Simulation summary

## 2×1-reconstructed (100) face of silicon with each row consisting of identically oriented NH₂–Si–Si–H dimers, band of the wag of NH2 bonded to Si (4 modes per cell), 1.2 nm² cell
DFT (PBEsol) results
intensity-weighted harmonic frequency ΣI_iω_i/ΣI_i: 521 cm⁻¹

## reaction AlCl3* → AlCl2* + Cl* on Al-terminated γ-TiAl(110) precovered with 6.6 I per nm², 1.37 nm² cell
harmonic transition-state theory on RPBE//rev-vdW-DF2 results
remark: the surface itself rearranges; the barrier may be far too high, as the path may not begin at the reactant's lowest pose; may include a further rebuilding of the surface; may be too fast, as any rise to the separated fragments isn't counted
lg(k_fwd/s⁻¹) at 200 °C: -0.5
lg(k_fwd/s⁻¹) at 300 °C: 1.6
lg(k_fwd/s⁻¹) at 400 °C: 3.1

## a-Al₂O₃ (7.2 OH/nm²), C atom (in C2H6Al; bonded to 3 H and Al; one of 2 alike) of the adsorbed product of the step O-H* + AlMe3 → O-AlMe2* + CH4, coverage 0.90 per nm²
r2SCAN+rVV10 results
remark: one small patch, and a learned potential made the glass; the surface is metastable, as it has a lower form; the product may have lower forms
d_C-H: 1.10 Å
d_C-Al: 1.96 Å
perpendicular height above the outermost heavy atom of the adsorbate-free substrate: -0.1 Å

## Mo/Pt(100), single adatom at a close-packed step
r2SCAN+rVV10 results
remark: this method missed its lab check on metal adatoms; the adatom is metastable, as it's lower once it enters or rearranges the surface; the program warned about an electronic state; functionals disagree on its spin
E_ads(step foot) relative to the gas-phase atom (negative = exothermic): -6.024 eV

## amorphous In-Ga-Zn-O (In:Ga:Zn = 2:1:3), O atom (bonded to 2 In and 1 Ga at 1.84 to 2.17 Å), defect-free, quenched sample 3
LAK on r2SCAN geometries results
remark: such values missed their lab check; a learned potential made the glass
¹⁷O quadrupolar coupling constant C_Q: 4.87 MHz

## chlorine transfer to the surface (SiCl₄* → SiCl₃* + Cl*) on tetragonal WSi₂(112) with Si termination and an initial Si adatom density of 14.5 nm⁻², 1.24 nm² cell
harmonic transition-state theory on optB88-vdW//rev-vdW-DF2 results
remark: the same calculation in rev-vdW-DF2 missed its lab check on clean surfaces' barriers; the surface itself rearranges; the search may have missed a lower arrangement of the layer; the saddle is mainly another motion than the bond's breaking
log10(k_rev/s⁻¹) at 300 °C, per site at unit coverages: -9.7

## fluorinated hexagonal wurtzite (P6_3mc) ZnO(101̄0) with 11.9 F/nm², ligand transfer F* + Ga(NMe2)3 → NMe2* + GaF(NMe2)2, which hands NMe2 to a top Zn atom (originally bonded to 4 F and 1 O), 1.34 nm² cell
HSE06-D3(BJ)//r2SCAN+rVV10 results
remark: not checked against measurements; its electronic state is in doubt; the path was followed in a higher electronic state; the surface is metastable, as it has a lower form
energy of reaction from the isolated reactants to the adsorbed products, without desorption: -0.94 eV
desorption energy (E_des) of the gas-phase product: 0.24 eV

## 4H-SiC (space group P6₃mc, #186), nearest-neighbor B(C)–B(Si) pair, 4H polytype, charge 0, Cs symmetry
HSE06 at r2SCAN's lattice results
average B–C distance over 3 C neighbors of the defect B atom closest to C: 1.638 Å
average B–Si distance over 3 Si neighbors of the defect B atom closest to Si: 1.927 Å

## reaction in water in which HO₂⁻ retains its O–O bond while cleaving the Si–N bond of a Si(CH₂SiH₃)(OH)₂-NHSiH₃ cluster used to model SiCN, 3 further explicit waters, etchant at 1 mol/L, associative path
ωB97M-V/C-PCM//B3LYP-D4 results
remark: this method missed its lab check
Gibbs free energy of the reactant complex relative to the separated reactants at 25 °C: -15.0 kJ/mol
ΔG_TS1 relative to the sum of the isolated reactants (Si–O bond making, T = 25 °C): 27.5 kJ/mol
Gibbs free energy at 25 °C of adduct intermediate Int1 referenced to the infinitely separated reactants: 13.8 kJ/mol
free energy of the hydrogen-transfer transition state TS2 with respect to the isolated reactants at 25 °C: 49.3 kJ/mol
Gibbs free energy change from the separated reactants to the second intermediate, an adduct, at 25 °C: 28.2 kJ/mol
TS3 free energy vs. free reactants (H transfer with Si-N bond rupture, 25 °C): 36.6 kJ/mol

## amorphous In-Ga-Zn oxide (In:Ga:Zn = 5:1:6), O atom (neighbours Zn at 1.86 Å (which has 4 O), Zn at 1.88 Å (4 O), In at 2.03 Å (4 O)), defect-free, quenched sample 5, 1 eV broadening, energy scale calibrated to ZnO's measured peak
r2SCAN with half a core hole results
remark: not checked against measurements; a learned potential made the glass
peak photoabsorption cross section in the single-peaked O K-edge spectrum: 1.26 Mb

## otherwise unpassivated AlN(101̄0) surface, reaction H2(g) + C2H5* → H* + C2H6(g) (exchange with a surface group; the molecule's H atom bonds to the surface group's C atom, and the rest of the molecule stays on the surface) at a surface Al atom, a neighbouring N bears H, 1.23 nm² cell
ωB97M-V//r2SCAN+rVV10 results
remark: not checked against measurements
Ea from the adsorbed state: 1.12 eV
ETS relative to separated reactants: 0.83 eV
reverse barrier from the adsorbed products: 1.43 eV

## tetragonal Al₃Hf (space group I4/mmm, #139), stoichiometric crystal, D022 structure
RPBE + transition-state theory with r2SCAN vibrations results
remark: the same calculation in r2SCAN missed its lab check on diffusion in compounds; a lower path may exist
Ea(Hf, ⊥ c, 300 °C) for net transport, non-tracer: 3.28 eV
lg(D⊥c/(cm²/s)) of Hf, net-transport non-tracer diffusivity, T = 100 °C: -47.3
lg(D⊥c/(cm²/s)) of Hf, net-transport non-tracer diffusivity, T = 300 °C: -31.9
lg(D⊥c/(cm²/s)) of Hf, net-transport non-tracer diffusivity, T = 400 °C: -27.6

## SiMe3F adsorbed on bare monoclinic ZrO2(-111), coverage 0.75 per nm², intact
HSE06-D3//r2SCAN+rVV10 results
remark: not checked against measurements; at best metastable, as a reacted form is lower in r2SCAN+rVV10
adsorption energy, defined as E(adsorbate/surface) − E(surface) − E(free adsorbate): -1.14 eV

## a 3-atom Ag cluster on bare RuO2(110), lowest flat-lying form
DFT (PBEsol) results
remark: the slab's magnetism may be an artefact
shortest intracluster Ag–Ag distance: 2.63 Å
closest contact with a surface O atom: 2.19 Å
net Bader charge of the cluster: 0.84 e
ms of the cluster (Hirshfeld, net): 0.0 Bohr magnetons
adhesion energy of the cluster to the support, without cluster relaxation energy (positive = attractive): 3.83 eV

## diffusion of the pair of substitutional Sn and a vacancy on Ni sites along the (011) twin boundary in MnP-type NiSi
RPBE results
remark: not checked against measurements; the defect's lowest form includes an antisite, and might come apart
defect segregation energy, E_seg, from the NiSi bulk to the boundary (negative for attraction): -0.67 eV

## zinc-blende BAs, Bi(B) center, net spin 0 μB at charge +2 and 1 μB at charge +1
DFT (r2SCAN) results
remark: such barriers missed their lab check, and real ones can be far lower
classical barrier to hole trapping by the defect in charge state +1, from configuration-coordinate curves: 0.11 eV
Marcus barrier for valence-band hole capture by the +1 charge state: 0.11 eV